InGaZnO₄ (amorphous, quench rate = 270 K/ps), O atom (bonded to 1 In, 1 Ga and 1 Zn; 3.97 Å from the defect) at an O vacancy (charge +2; the missing O was bonded to 1 In, 1 Ga and 1 Zn; nearest metals Zn at 1.7 Å, In at 2.1 Å, Ga at 2.9 Å, Zn at 3.2 Å and Zn at 3.5 Å)
functional: LAK on r²SCAN geometries
remark: such values missed their lab check; a learned potential made the glass; includes a lasting rearrangement of the glass
¹⁷O NMR quadrupolar coupling parameter C_Q: 4.75 MHz